HSE06 on r2SCAN geometries predicts that a Zn atom (neighbours O at 1.94, 1.95 and 1.97 Å; H at 1.66 Å; nearest metal Zn at 2.77 Å; 1.66 Å from the defect) at an O vacancy holding two H (charge 0; as two H on metals; the missing O was bonded to 2 In and 2 Zn; nearest metals In at 2.1 Å, Zn at 2.3 Å, In at 2.4 Å, Zn at 2.6 Å and Zn at 3.7 Å) in amorphous 5:1:3 indium-gallium-zinc oxide (remark: such values missed their lab check; a learned potential made the glass) has a ⁶⁷Zn quadrupolar coupling constant C_Q of 24.6 MHz and a quadrupole asymmetry parameter η of 0.48.
DD-PBE0 on HSE06 geometries predicts that a zinc–cadmium defect pair (ZnGa–CdGa) in gallium monophosphide (charge -1, spin 1/2, about Cs symmetry, nucleus: P with 2 Ga at 2.31 Å, 1 Zn at 2.36 Å and 1 Cd at 2.55 Å, with the most spin) (remark: the isotropic part lacks core polarization) has an isotropic hfcc a(³¹P) of 46.4 MHz and a ³¹P anisotropic hyperfine coupling constant b (A∥ = a + 2b) of 99.2 MHz.